Si(001)-2×1 with adsorbed H on all spectator sites, band of the symmetric B-Cl stretch of Cl bonded to B (mixed with the motion of the slab's own bonds; Si-B stretch of B bonded to two Cl and Si; one mode per cell) at the reacting site after the step BCl3(g) → BCl2* + Cl* (at the two atoms of one dimer (bare Si and bare Si)), slab model with a cell area of 2.4 nm² by rev-vdW-DF2 (remark: the product may have lower forms) → mean length of the stretching bonds 1.756 Å